Simulation summary

We ran phonons alone in r2SCAN, at 300 K on rhombohedral Sc<sub>2</sub>MgO (R-3m) and found that its conduction-electron mean free path at room temperature calculated with r2SCAN plus any correction for spin-orbit interaction is 4.6 nm and its phonon-limited electrical resistivity at room temperature (r2SCAN, including any spin-orbit correction) is 49.83 μΩ·cm.